Computed values

a-In–Ga–Zn–O with cation ratio In:Ga:Zn = 3:1:2, In atom (bonded to 5 O and 1 H; to 6 O without the defect; 2.15 Å from the defect) at an O vacancy holding two H (charge 0; as two H on metals; the missing O was bonded to 4 In; nearest metals In at 1.9 Å, In at 2.2 Å, In at 2.4 Å, In at 2.4 Å and Ga at 3.4 Å) by r2SCAN meta-GGA (remark: not checked against measurements; a learned potential made the glass; with the core hole its sign may differ) -> initial-state indium 1s core-electron binding energy minus its mean value in the film without defects 0.34 eV, In 1s binding energy shift in the initial-state approximation, relative to the same atom without the defect 0.12 eV
a-In–Ga–Zn–O with cation ratio In:Ga:Zn = 2:1:2, In atom (bonded to 4 O; to 5 O without the defect; 3.00 Å from the defect) at an O vacancy (charge +2; the missing O was bonded to 1 In, 1 Ga and 1 Zn; nearest metals Zn at 2.3 Å, Ga at 2.7 Å, In at 3.0 Å, In at 3.1 Å and Ga at 3.4 Å) by r2SCAN meta-GGA (remark: not checked against measurements; a learned potential made the glass; without the cell's charged background, about 0.2 eV higher per unit of positive charge; with the core hole its sign may differ) -> initial-state indium 1s core-electron binding energy minus its mean value in the film without defects 0.10 eV, In 1s binding energy shift in the initial-state approximation, relative to the same atom without the defect 0.11 eV
amorphous In-Ga-Zn oxide (In:Ga:Zn = 5:1:6), In atom (bonded to 5 O; 3.72 Å from the defect) at an O vacancy holding one H (charge +1; as H on metal; the missing O was bonded to 1 In, 1 Ga and 2 Zn; nearest metals Ga at 1.8 Å, Zn at 2.0 Å, In at 2.1 Å, Zn at 2.7 Å and Zn at 3.0 Å) by r2SCAN meta-GGA (remark: not checked against measurements; a learned potential made the glass; without the cell's charged background, about 0.2 eV higher per unit of positive charge; with the core hole its sign may differ) -> initial-state indium 1s core-electron binding energy minus its mean value in the film without defects 0.14 eV, In 1s binding energy shift in the initial-state approximation, relative to the same atom without the defect 0.17 eV
amorphous In-Ga-Zn oxide (In:Ga:Zn = 10:1:1), In atom (bonded to 6 O; to 5 O without the defect; 3.55 Å from the defect) at interstitial H (charge -1; as a hydroxyl; nearest metals In at 2.6 Å, Zn at 2.6 Å, In at 2.7 Å, In at 2.8 Å and Zn at 2.9 Å) by r2SCAN meta-GGA (remark: not checked against measurements; a learned potential made the glass; it may ionize in a larger cell; metals trap two of the electrons, and in HSE06 such forms are almost never as stable as charge +1; without the cell's charged background, about 0.2 eV higher per unit of positive charge; with the core hole its sign may differ) -> initial-state indium 1s core-electron binding energy minus its mean value in the film without defects 0.41 eV, In 1s binding energy shift in the initial-state approximation, relative to the same atom without the defect 0.03 eV
a-In₂O₃, In atom (bonded to 6 O; 2.51 Å from the defect) at interstitial H (charge +1; as a hydroxyl; nearest metals In at 2.5 Å, In at 2.5 Å, In at 2.6 Å, In at 2.7 Å and In at 2.8 Å) by r2SCAN meta-GGA (remark: not checked against measurements; a learned potential made the glass; without the cell's charged background, about 0.2 eV higher per unit of positive charge; with the core hole its sign may differ) -> initial-state indium 1s core-electron binding energy minus its mean value in the film without defects 0.40 eV, In 1s binding energy shift in the initial-state approximation, relative to the same atom without the defect 0.08 eV
a-InGaZnO₄, In atom (bonded to 6 O; 3.19 Å from the defect) at interstitial H (charge +1; as a hydroxyl; nearest metals In at 2.4 Å, In at 2.6 Å, Ga at 2.9 Å, In at 3.0 Å and Ga at 3.1 Å) by r2SCAN meta-GGA (remark: not checked against measurements; a learned potential made the glass; without the cell's charged background, about 0.2 eV higher per unit of positive charge; with the core hole its sign may differ) -> initial-state indium 1s core-electron binding energy minus its mean value in the film without defects -0.04 eV, In 1s binding energy shift in the initial-state approximation, relative to the same atom without the defect 0.22 eV
a-In–Ga–Zn–O with cation ratio In:Ga:Zn = 2:2:1, In atom (bonded to 6 O; to 5 O without the defect; 2.92 Å from the defect) at interstitial H (charge -1; as a hydroxyl; nearest metals Ga at 2.7 Å, Zn at 2.7 Å, In at 2.9 Å, In at 2.9 Å and In at 3.1 Å) by r2SCAN meta-GGA (remark: not checked against measurements; a learned potential made the glass; metals trap two of the electrons, and in HSE06 such forms are almost never as stable as charge +1; without the cell's charged background, about 0.2 eV higher per unit of positive charge; with the core hole its sign may differ) -> initial-state indium 1s core-electron binding energy minus its mean value in the film without defects -0.02 eV, In 1s binding energy shift in the initial-state approximation, relative to the same atom without the defect -0.11 eV
a-In–Ga–Zn–O with cation ratio In:Ga:Zn = 1:1:2, In atom (bonded to 5 O; 3.28 Å from the defect) at interstitial H (charge +1; as a hydroxyl; nearest metals Ga at 2.4 Å, Ga at 2.6 Å, In at 2.8 Å, Zn at 3.1 Å and In at 3.3 Å) by r2SCAN meta-GGA (remark: not checked against measurements; a learned potential made the glass; without the cell's charged background, about 0.2 eV higher per unit of positive charge; with the core hole its sign may differ) -> initial-state indium 1s core-electron binding energy minus its mean value in the film without defects 0.00 eV, In 1s binding energy shift in the initial-state approximation, relative to the same atom without the defect 0.11 eV
amorphous In-Ga-Zn oxide (In:Ga:Zn = 2:3:1), In atom (bonded to 5 O; 3.44 Å from the defect) at an O vacancy holding two H (charge 0; as two H on metals; the missing O was bonded to 2 In, 1 Ga and 1 Zn; nearest metals In at 1.8 Å, Ga at 2.1 Å, Zn at 2.4 Å, In at 2.4 Å and In at 3.4 Å) by r2SCAN meta-GGA (remark: not checked against measurements; a learned potential made the glass; with the core hole its sign may differ) -> initial-state indium 1s core-electron binding energy minus its mean value in the film without defects 0.50 eV, In 1s binding energy shift in the initial-state approximation, relative to the same atom without the defect 0.04 eV
amorphous In-Zn oxide (In:Zn = 1:1), In atom (bonded to 5 O; 2.56 Å from the defect) at an O vacancy (charge +2; the missing O was bonded to 4 In; nearest metals In at 2.1 Å, In at 2.3 Å, In at 2.3 Å, In at 2.6 Å and Zn at 3.0 Å) by r2SCAN meta-GGA (remark: not checked against measurements; a learned potential made the glass; without the cell's charged background, about 0.2 eV higher per unit of positive charge; with the core hole its sign may differ) -> initial-state indium 1s core-electron binding energy minus its mean value in the film without defects 0.19 eV, In 1s binding energy shift in the initial-state approximation, relative to the same atom without the defect -0.12 eV
amorphous In-Ga-O with In:Ga = 1:1, In atom (bonded to 5 O and 1 H; to 5 O without the defect; 1.85 Å from the defect) at an O vacancy holding one H (charge +1; as H on metal; the missing O was bonded to 2 In and 1 Ga; nearest metals In at 1.8 Å, In at 2.0 Å, Ga at 2.8 Å, In at 3.6 Å and Ga at 3.7 Å) by r2SCAN meta-GGA (remark: not checked against measurements; a learned potential made the glass; includes a lasting rearrangement of the glass; without the cell's charged background, about 0.2 eV higher per unit of positive charge; with the core hole its sign may differ) -> initial-state indium 1s core-electron binding energy minus its mean value in the film without defects 0.30 eV, In 1s binding energy shift in the initial-state approximation, relative to the same atom without the defect 0.30 eV
a-In–Ga–Zn–O with cation ratio In:Ga:Zn = 4:1:1, In atom (bonded to 5 O; 2.04 Å from the defect) at an O vacancy (charge +2; the missing O was bonded to 2 In and 2 Zn; nearest metals In at 2.0 Å, Zn at 2.4 Å, In at 2.7 Å, Zn at 2.8 Å and In at 3.4 Å) by r2SCAN meta-GGA (remark: not checked against measurements; a learned potential made the glass; includes a lasting rearrangement of the glass; without the cell's charged background, about 0.2 eV higher per unit of positive charge; with the core hole its sign may differ) -> initial-state indium 1s core-electron binding energy minus its mean value in the film without defects 1.05 eV, In 1s binding energy shift in the initial-state approximation, relative to the same atom without the defect 0.67 eV
a-In–Ga–Zn–O with cation ratio In:Ga:Zn = 2:1:1, In atom (bonded to 5 O and 1 H; to 6 O without the defect; 1.89 Å from the defect) at an O vacancy holding two H (charge 0; as two H on metals; the missing O was bonded to 1 In, 1 Ga and 1 Zn; nearest metals Zn at 1.5 Å, Ga at 2.0 Å, In at 2.2 Å, Ga at 2.8 Å and Zn at 3.7 Å) by r2SCAN meta-GGA (remark: not checked against measurements; a learned potential made the glass; with the core hole its sign may differ) -> initial-state indium 1s core-electron binding energy minus its mean value in the film without defects -0.30 eV, In 1s binding energy shift in the initial-state approximation, relative to the same atom without the defect 0.38 eV
amorphous In-Zn-O with In:Zn = 1:2, In atom (bonded to 6 O; 3.48 Å from the defect) at an O vacancy (charge +2; the missing O was bonded to 4 In; nearest metals In at 2.4 Å, In at 2.4 Å, In at 2.5 Å, In at 2.7 Å and Zn at 3.0 Å) by r2SCAN meta-GGA (remark: not checked against measurements; a learned potential made the glass; the structure isn't a minimum in HSE06; without the cell's charged background, about 0.2 eV higher per unit of positive charge; with the core hole its sign may differ) -> initial-state indium 1s core-electron binding energy minus its mean value in the film without defects -0.11 eV, In 1s binding energy shift in the initial-state approximation, relative to the same atom without the defect -0.10 eV
a-In–Ga–Zn–O with cation ratio In:Ga:Zn = 4:2:3, In atom (bonded to 5 O; 3.61 Å from the defect) at an O vacancy (charge +2; the missing O was bonded to 1 In, 1 Ga and 1 Zn; nearest metals Zn at 2.2 Å, In at 2.2 Å, Ga at 2.3 Å, Zn at 3.3 Å and In at 3.4 Å) by r2SCAN meta-GGA (remark: not checked against measurements; a learned potential made the glass; without the cell's charged background, about 0.2 eV higher per unit of positive charge; with the core hole its sign may differ) -> initial-state indium 1s core-electron binding energy minus its mean value in the film without defects -0.49 eV, In 1s binding energy shift in the initial-state approximation, relative to the same atom without the defect -0.32 eV
amorphous In-Zn-O with In:Zn = 1:3, In atom (bonded to 6 O; 2.58 Å from the defect) at interstitial H (charge -1; as a hydroxyl; nearest metals Zn at 2.2 Å, Zn at 2.3 Å, In at 2.5 Å, In at 2.6 Å and In at 2.6 Å) by r2SCAN meta-GGA (remark: not checked against measurements; a learned potential made the glass; it may ionize in a larger cell; metals trap two of the electrons, and in HSE06 such forms are almost never as stable as charge +1; includes a lasting rearrangement of the glass; without the cell's charged background, about 0.2 eV higher per unit of positive charge; with the core hole its sign may differ) -> initial-state indium 1s core-electron binding energy minus its mean value in the film without defects -0.07 eV, In 1s binding energy shift in the initial-state approximation, relative to the same atom without the defect -0.04 eV
amorphous In-Ga-O with In:Ga = 2:1, In atom (bonded to 6 O; to 7 O without the defect; 2.63 Å from the defect) at an O vacancy holding two H (charge +2; as one H on metal and a hydroxyl; the missing O was bonded to 4 In; nearest metals In at 2.1 Å, In at 2.2 Å, In at 2.3 Å, In at 2.6 Å and In at 3.6 Å) by r2SCAN meta-GGA (remark: not checked against measurements; a learned potential made the glass; without the cell's charged background, about 0.2 eV higher per unit of positive charge; with the core hole its sign may differ) -> initial-state indium 1s core-electron binding energy minus its mean value in the film without defects 0.21 eV, In 1s binding energy shift in the initial-state approximation, relative to the same atom without the defect 0.00 eV
amorphous In-Ga-O with In:Ga = 3:1, In atom (bonded to 6 O; 3.36 Å from the defect) at interstitial H (charge -1; as H on metal; nearest metals In at 1.9 Å, In at 2.0 Å, Ga at 2.8 Å, Ga at 3.2 Å and In at 3.4 Å) by r2SCAN meta-GGA (remark: not checked against measurements; a learned potential made the glass; usually not the lowest form at this charge; without the cell's charged background, about 0.2 eV higher per unit of positive charge; with the core hole its sign may differ) -> initial-state indium 1s core-electron binding energy minus its mean value in the film without defects -0.12 eV, In 1s binding energy shift in the initial-state approximation, relative to the same atom without the defect -0.05 eV
amorphous In-Zn-O with In:Zn = 2:1, In atom (bonded to 4 O and 1 H; to 5 O without the defect; 2.14 Å from the defect) at an O vacancy holding two H (charge +2; as one H on metal and a hydroxyl; the missing O was bonded to 4 In; nearest metals In at 2.1 Å, In at 2.2 Å, In at 2.7 Å, In at 3.1 Å and In at 3.5 Å) by r2SCAN meta-GGA (remark: not checked against measurements; a learned potential made the glass; without the cell's charged background, about 0.2 eV higher per unit of positive charge; with the core hole its sign may differ) -> initial-state indium 1s core-electron binding energy minus its mean value in the film without defects 0.17 eV, In 1s binding energy shift in the initial-state approximation, relative to the same atom without the defect 0.42 eV
a-In–Ga–Zn–O with cation ratio In:Ga:Zn = 3:2:1, In atom (bonded to 5 O; 3.87 Å from the defect) at an O vacancy (charge 0; the missing O was bonded to 2 In and 1 Ga; nearest metals In at 1.7 Å, In at 1.8 Å, Ga at 2.4 Å, In at 3.0 Å and Ga at 3.4 Å) by r2SCAN meta-GGA (remark: not checked against measurements; a learned potential made the glass; with the core hole its sign may differ) -> initial-state indium 1s core-electron binding energy minus its mean value in the film without defects 0.23 eV, In 1s binding energy shift in the initial-state approximation, relative to the same atom without the defect 0.00 eV
amorphous In-Ga-Zn oxide (In:Ga:Zn = 1:1:4), In atom (bonded to 5 O; 3.75 Å from the defect) at an O vacancy holding one H (charge -1; as H on metal; the missing O was bonded to 4 Zn; nearest metals Zn at 1.5 Å, Zn at 1.7 Å, In at 2.1 Å, Zn at 2.7 Å and Zn at 3.3 Å) by r2SCAN meta-GGA (remark: not checked against measurements; a learned potential made the glass; it may ionize in a larger cell; metals trap two of the electrons, and in HSE06 such forms are almost never as stable as charge +1; without the cell's charged background, about 0.2 eV higher per unit of positive charge; with the core hole its sign may differ) -> initial-state indium 1s core-electron binding energy minus its mean value in the film without defects -0.06 eV, In 1s binding energy shift in the initial-state approximation, relative to the same atom without the defect -0.20 eV
amorphous In-Zn-O with In:Zn = 5:1, In atom (bonded to 6 O; 3.24 Å from the defect) at an O vacancy (charge +2; the missing O was bonded to 3 In; nearest metals In at 2.0 Å, In at 2.3 Å, In at 2.7 Å, In at 3.2 Å and In at 3.3 Å) by r2SCAN meta-GGA (remark: not checked against measurements; a learned potential made the glass; without the cell's charged background, about 0.2 eV higher per unit of positive charge; with the core hole its sign may differ) -> initial-state indium 1s core-electron binding energy minus its mean value in the film without defects -0.19 eV, In 1s binding energy shift in the initial-state approximation, relative to the same atom without the defect 0.24 eV
amorphous In-Ga-Zn oxide (In:Ga:Zn = 5:1:3), In atom (neighbours O at 2.07, 2.08, 2.12 and 2.15 Å; nearest metal Zn at 3.04 Å; 2.39 Å from the defect) at an O vacancy (charge +2; the missing O was bonded to 2 In and 1 Zn; nearest metals Zn at 2.0 Å, In at 2.4 Å, In at 2.5 Å, In at 3.4 Å and In at 3.5 Å) by r2SCAN meta-GGA (remark: not checked against measurements; a learned potential made the glass; without the cell's charged background, about 0.2 eV higher per unit of positive charge; with the core hole its sign may differ) -> initial-state indium 1s core-electron binding energy minus its mean value in the film without defects 0.85 eV, In 1s binding energy shift in the initial-state approximation, relative to the same atom without the defect 0.66 eV
amorphous In-Ga-Zn oxide (In:Ga:Zn = 3:1:1), In atom (bonded to 5 O; 3.98 Å from the defect) at an O vacancy holding one H (charge -1; as H on metal; the missing O was bonded to 2 In and 1 Zn; nearest metals Ga at 1.1 Å, Zn at 1.8 Å, Zn at 2.0 Å, In at 3.3 Å and Zn at 3.4 Å) by r2SCAN meta-GGA (remark: not checked against measurements; a learned potential made the glass; it may ionize in a larger cell; metals trap two of the electrons, and in HSE06 such forms are almost never as stable as charge +1; without the cell's charged background, about 0.2 eV higher per unit of positive charge; with the core hole its sign may differ) -> initial-state indium 1s core-electron binding energy minus its mean value in the film without defects 0.34 eV, In 1s binding energy shift in the initial-state approximation, relative to the same atom without the defect 0.02 eV